Calculated properties

Crystal & Space group & Functional & Result \\
\hline
barium nickel gallium germanide Ba$_{2}$Ni$_{4}$Ga$_{3}$Ge & P$\bar{4}$m2, #115 & r2SCAN & average Ba Bader charge 1.24 e; average Ni Bader charge -0.50 e; average Ga Bader charge -0.09 e; average Ge Bader charge -0.22 e \\
intermetallic Ti$_{4}$PdBi & C2/m, #12 & r2SCAN & average Ti Bader charge 0.68 e; average Pd Bader charge -1.56 e; average Bi Bader charge -1.16 e \\
Na4In3RuO8 & R-3m & r2SCAN & average Na Bader charge 0.87 e; average In Bader charge 1.87 e; average Ru Bader charge 1.45 e; average O Bader charge -1.32 e \\
Y5Co2Ge & I4/mcm & r2SCAN & average Y Bader charge 1.30 e; average Co Bader charge -2.02 e; average Ge Bader charge -2.48 e \\
barium yttrium silver sulfide BaYAgS$_{3}$ & C2/m, #12 & r2SCAN+rVV10 & average Ag Bader charge 0.37 e; average Ba Bader charge 1.47 e; average Y Bader charge 2.04 e; average S Bader charge -1.29 e \\
iridium germanide IrGe$_{2}$ & C2/m, #12 & r2SCAN & average Ir Bader charge -0.89 e; average Ge Bader charge 0.44 e \\
intermetallic ScTiIr & Pnma, #62 & r2SCAN & average Sc Bader charge 1.56 e; average Ti Bader charge 1.29 e; average Ir Bader charge -2.86 e \\
europium iron arsenide & I4/mmm, #139 & r2SCAN & average Eu Bader charge 1.40 e; average Fe Bader charge 0.47 e; average As Bader charge -1.17 e \\
rubidium molybdenum fluoride RbMoF$_{4}$ & P2$_{1}$/c, #14 & r2SCAN+U & average Rb Bader charge 0.92 e; average Mo Bader charge 2.18 e; average F Bader charge -0.78 e \\
intermetallic Ba$_{6}$Rh$_{2}$Cu & C2/m, #12 & r2SCAN+rVV10 & average Ba Bader charge 0.78 e; average Rh Bader charge -1.75 e; average Cu Bader charge -1.20 e \\
C$_{13}$H$_{15}$NO$_{5}$S & P$\bar{1}$, #2 & r2SCAN+rVV10 & average C Bader charge 0.28 e; average H Bader charge 0.06 e; average O Bader charge -1.25 e; average N Bader charge -1.40 e; average S Bader charge 3.19 e \\
La$_{8}$P$_{3}$Te$_{4}$S & R$\bar{3}$m, #166 & r2SCAN+rVV10 & average La Bader charge 1.58 e; average P Bader charge -1.91 e; average Te Bader charge -1.34 e; average S Bader charge -1.56 e \\